Computed values

acetic acid adsorbed on clean Ni(100), coverage 1.04 per nm², intact; r2SCAN+rVV10; surface preparation energy (distortion to the adsorption geometry) 0.20 eV; adsorbate deformation energy 2.35 eV; interaction energy between the deformed adsorbate and the deformed surface -3.87 eV; non-local van der Waals contribution to the adsorption energy -0.40 eV
trigonal W2C (ditungsten carbide) (P-31m), vacancy-assisted potassium migration, on W's site, paired with a vacancy of W; optB86b-vdW on r2SCAN geometries (remark: not checked against measurements; activation energies built on it missed their lab check); Em (3D) 4.62 eV; energy of the highest solute–vacancy exchange transition state above the lowest-energy solute–vacancy pair 4.62 eV
sphalerite (zinc sulfide), sodium-hydrogen pair (Na_Zn–H_i), charge 0, atom: Zn with 4 S at 2.28 to 2.40 Å and 1 Na at 2.84 Å, 2.8 Å from the defect; r2SCAN (remark: leaves out electrons in basins with no nucleus); ground-state Bader charge of Zn 0.91 e; defect-induced change in the Bader charge on zinc -0.03 e
the reaction Ta(NH2)Cp(CO)3* → TaCp(CO)3* + NH2* on N-terminated ε-TaN(10-11); r2SCAN+rVV10//rev-vdW-DF2 (remark: this method puts whole depositions too far uphill); reaction energy with each species adsorbed separately -1.81 eV
first transition state in the aqueous cleavage of the Ge-N bond of GeF3-NH2 (a cluster model of the oxidised surface of a nitride of Ge) by HF with H3O⁺, 3 further explicit waters, etchant at 1 mol/L, its parts already together, associative path; at this point: Ge-F forms and H transfer; B3LYP-D4/C-PCM; internuclear distance of the scissile Ge–N bond to the leaving group 1.806 Å; unsigned wavenumber of the imaginary mode 60 cm^-1; Ge-F distance (forming bond) 3.206 Å; ∠(incoming group···central atom–leaving group) 65 °
Zn0.67Mg0.33O in the flat-layer P6_3/mmc-type hexagonal structure (planarity imposed), cation sites 4.17% occupied by Ti and 4.17% vacant for charge neutrality, stress-free, one quasi-random Zn28Mg16Ti2O48 cell; r2SCAN+rVV10 (remark: not checked against measurements); relative energy with respect to the wurtzite phase 1.4 meV per formula unit
α-alumina, yttrium-hydrogen pair (Y_Al–H_i), charge 0, spin 1/2, about C1 symmetry, nucleus: O with 3 Al at 1.83 to 1.96 Å, 1 H at 2.00 Å and 1 Y at 2.07 Å, 2.0 Å from the atom with the most spin; PBEsol on HSE06 geometries (remark: this charge is never the stable one); ¹⁷O hyperfine coupling (Axx + Ayy + Azz)/3 -45.3 MHz; ¹⁷O dipolar hyperfine coupling T (A∥ = a_iso + 2T) -8.27 MHz; ¹⁷O quadrupolar coupling constant CQ 3.20 MHz; N↑ − N↓ in the atom's Voronoi cell 0.049 electrons
hydroxylated m-HfO2(-111) surface (OH coverage: 2.3 nm⁻² terminal, 2.3 nm⁻² bridging), band of the Hf-O stretch of OH bonded to Hf and Zn (one mode per cell) at the reacting site after the step O-H* + ZnEt2 → O-ZnEt* + C2H6, 1.3 nm² cell; rev-vdW-DF2 (remark: not checked against measurements; the product may have lower forms); per-cell infrared absorption intensity for light polarized normal to the surface 19 km/mol
gas-phase dissociation YCl2(NHtBu)⁺ (rearranged) → YCl(NHtBu) + Cl⁺; ωB97M-V//ωB97X-D3(BJ) (remark: not checked against measurements); dissociation energy (T = 0 K) 10.43 eV
SiGe (F-43m) with a substitutional manganese concentration of 1.5×10²¹ cm⁻³ (6.25% of the silicon sublattice), ordered alloy, periodic array of neutral dopants, at the undoped r2SCAN lattice, no spin-orbit coupling; TASK on r2SCAN geometries (remark: not checked against measurements; its carriers are neither clearly free nor bound; the valence band edge is ill-defined); average minority-spin Mn d-level energy in the conduction band above the valence-band edge 2.31 eV; minimum energy of the minority-spin Mn d band within the conduction band, measured from the valence-band edge 1.50 eV; top of the minority-spin Mn d-derived conduction-band states, measured from the valence band maximum 3.84 eV; fractional occupation of the conduction-band Mn d level in the minority spin channel 0.0 %; percentage of the minority-spin Mn d level in the conduction band residing on the Mn atom 51 %
β-Si3N4(0001) with 6.0 NH2 and 6.0 NH per nm², band of the antisymmetric Si-N stretch of NH bonded to two Si (one mode per cell) at the reacting site before the step Mo(CO)6 → Mo(CO)5* + CO, 1.5 nm² cell; PBEsol (remark: not checked against measurements; less sure, as it couples to atoms that were held; rough, from few k-points); per-cell infrared absorption intensity summed over x and y in the surface plane 410 km/mol
one hafnium atom on an unsupported 1H-MoTe2 monolayer with a pair of tellurium vacancies stacked directly above one another in the two faces, at the transition state for passing through; r2SCAN+rVV10 (remark: the saddle is unconfirmed); out-of-plane distance from the centre plane of the sheet 1.37 Å; QTAIM charge of Hf 1.24 e; μ_Hf (Hirshfeld) 0.11 Bohr magnetons; total spin moment of the cell 0.0 Bohr magnetons; d_min(Hf–Mo) 2.67 Å; d_min(Hf–Te) 2.95 Å